We ran HSEsol on the neutral oxygen vacancy (next to 2 Ru) in trigonal barium ruthenium bismuth oxide Ba3Ru2BiO9 in P-3m1, trigonal (30-atom cell) and found that its DOS within ~0.4 eV of EF is 0.355 states/eV per atom.
We ran HSEsol on the (010) surface of PbSbO2I in P21/m (10.6 Å film) and found that its electron affinity (EA) is 2.87 eV.
We ran hybrid DFT (HSE06) on tetragonal intermetallic Hf3Mn2Pd in P4/mmm, tetragonal and found that its calculated band gap is 0.00 eV.
When La4InTe3 in I4/mmm is calculated with TM, the DOS within ~0.4 eV of EF is 0.491 states/eV per atom.
When Hf substituting for Nb (5-fold site) in γ-Nb4N3 in I4/mmm (1 in 20) is calculated with DFT-PBEsol, the substitutional energy is -1.07 eV.
When neutral antisite aluminum on the carbon sublattice (next to 6 Ti) in trigonal titanium tungsten aluminum carbide Ti3WAl2C2 in P3m1, trigonal (32-atom cell, from the pure elements) is calculated with DFT (LDA) (remark: doubtful: it includes the strain energy of another functional's geometry), the defect formation enthalpy ΔHf is 5.71 eV.
When D019 WIr3 is calculated with DFT (LDA) (remark: doubtful), the DOS within ~0.2 eV of EF is 0.523 states/eV per atom.
We ran DFT (r2SCAN) on hexagonal barium gallium silicide Ba2Ga3Si (11-20) in P-6m2, hexagonal (6.5 Å film) and found that its surface energy γ is 0.79 J m⁻².
We ran r²SCAN+D4 on a sheet of rhombohedral strontium iodide SrI2 in R-3m, rhombohedral (3 layers) and found that its electron affinity (EA) is 2.58 eV.
When the (0001) surface of LaLuO3 in R-3 (10.2 Å film) is calculated with DFT-PBEsol, the VBM depth below vacuum is 2.54 eV.
We ran DFT (r2SCAN) on the neutral sulfur vacancy (site 1 of 5) in monoclinic Sn2Pt2S7Te in Cm, monoclinic (24-atom cell) and found that its average displacement of first-nearest-neighbor atoms away from the defect site is 0.151 Å and its maximum host-atom displacement Δr_max is 0.678 Å.
We ran DFT-PBEsol on a niobium dopant on a titanium site (6-fold site) in cubic intermetallic Ti2Ni in Fd-3m, cubic (1 in 16) and found that its DOS within ~0.4 eV of EF is 1.455 states/eV per atom.
We ran r²SCAN+SOC on tetragonal intermetallic AgCu3 (110) in P4/mmm, tetragonal (9.5 Å film) (remark: doubtful: it includes the strain energy of another functional's geometry) and found that its surface energy γ is 1.40 J m⁻².
When orthorhombic hafnium zirconium titanium nitride Hf2ZrTiN2 (010) in Amm2, orthorhombic (11.2 Å film) is calculated with DFT (LDA), the E_vac − EF is 3.79 eV.
We ran hybrid DFT (HSE06) on tetragonal barium iridium germanide BaIrGe (100) in P4/nmm, tetragonal (10.5 Å film) and found that its DOS within ~0.2 eV of EF is 0.453 states/eV per atom.
When orthorhombic cesium gold arsenide CsAu2As in Cmcm, orthorhombic is calculated with MACE-MPA-0+D3(BJ) (machine-learned potential), the G_VRH is 5.96 GPa, the VRH Young's modulus is 16.33 GPa, the max. Γ phonon freq. (computed cell) is 265.4 1/cm, the Poisson's ratio νH in the Hill approximation is 0.369, the vL (polycrystal) is 1.948 km s⁻¹ and the S-wave velocity of the polycrystalline material is 0.889 km s⁻¹.
We ran HSE06+D3 on a sheet of triclinic indium selenide InSe3 in P1, triclinic (2 layers) and found that its calculated lowest direct band-gap energy E_dir is 1.659 eV.
When tetragonal strontium ruthenium phosphide SrRuP in P4/nmm, tetragonal is calculated with hybrid DFT (HSE06), the DOS within ~0.2 eV of EF is 0.407 states/eV per atom.
We ran DFT (r2SCAN) on hexagonal zirconium palladium silicide ZrPdSi (10-10) in P-62m, hexagonal (11.4 Å film) and found that its DOS within ~0.2 eV of EF is 0.569 states/eV per atom.
We ran DFT (r2SCAN) on rhombohedral scandium bismuth telluride ScBiTe3 in R3m, rhombohedral and found that its me* is 1.17 mₑ.
We ran DFT-PBEsol on the neutral platinum vacancy in tetragonal intermetallic LaPt2Zn2 in P4/mmm, tetragonal (30-atom cell, from the pure elements) and found that its defect formation enthalpy ΔHf is 2.16 eV.
We ran TM on Zr substituting for Hf in HfTiGe in P4/nmm (1 in 8) (remark: doubtful: it includes the strain energy of another functional's geometry) and found that its substitutional energy is -0.21 eV.
We ran hybrid DFT (HSE06) on the neutral oxygen vacancy (site 2 of 3) in triclinic strontium hafnium vanadium oxide SrHfV2O8 in P-1, triclinic (36-atom cell, from the pure elements) and found that its defect formation enthalpy ΔHf is 4.10 eV.
We ran DFT (LDA) on Na substituting for Zr (8-fold site) in Zr3GeO8 in I-42m (1 in 6) (remark: doubtful: it includes the strain energy of another functional's geometry) and found that its substitutional energy is 12.42 eV.
We ran DFT (r2SCAN) on tetragonal vanadium hafnium tantalum carbide VHfTaC3 (100) in I4mm, tetragonal (7.8 Å film) and found that its E_vac − EF is 3.73 eV.
We ran hybrid DFT (HSE06) on a tantalum dopant on a scandium site in tetragonal intermetallic CaScTiPt2 in I-4m2, tetragonal (1 in 5) and found that its substitutional energy is 1.11 eV.
When a neutral oxygen interstitial defect in monoclinic ordered Sn0.5Ge0.25Si0.25 in Cm, monoclinic (24-atom cell) is calculated with DFT (LDA) (remark: doubtful: the average over energy may be far from the value at the Fermi level itself, and can even change the other way), the DOS within ~0.4 eV of EF is 0.056 states/eV per atom.
We ran hybrid DFT (HSE06) on rhombohedral cesium actinium telluride CsAcTe2 (11-20) in R-3m, rhombohedral (7.2 Å film) and found that its electron affinity (EA) is 2.26 eV.
We ran DFT (r2SCAN) on Nb substituting for Ti (14-fold site) in Ti2Pt2Cu2InAl in P-4m2 (1 in 8) and found that its DOS within ~0.4 eV of EF is 0.362 states/eV per atom.
When Lu substituting for Sc in CaScB4 in P6/mmm (1 in 4) is calculated with r²SCAN+rVV10, the DOS within ~0.4 eV of EF is 0.219 states/eV per atom.
When a silicon dopant on a germanium site in monoclinic In2Ge2O7 (1 in 6) is calculated with hybrid DFT (HSE06), the calculated maximum gap around the Fermi energy is 4.020 eV and the calculated HOMO-LUMO gap is 4.020 eV. Experimentally, undoped In2Ge2O7 (C2/m) has a band gap of 4.43 eV.
We ran DFT (r2SCAN) on Au substituting for Ni in Mn2Rh9Ni in P4/mmm (1 in 4) (remark: doubtful) and found that its DOS within ~0.4 eV of EF is 1.202 states/eV per atom, its spin polarization ratio near the Fermi energy is 37.50 %, its M_tot per cell is 18.29 Bohr magnetons and its largest on-site spin moment is 3.857 Bohr magnetons.